Simulation summary

[r2SCAN+rVV10] model Ru native oxide: disordered RuO2 overlayer on Ru(0001), 3.8 OH per nm², dimethylbis(methylcyclopentadienyl)hafnium adsorbed, lateral cell area: 1.57 nm² (remark: one patch of a glass that a learned potential made): d(C_ads–Ru_surf), shortest = 2.16 angstrom, percentage elongation of the most stretched Hf-C bond of the adsorbate = 14 %, Bader charge of the adsorbate = 0.57 e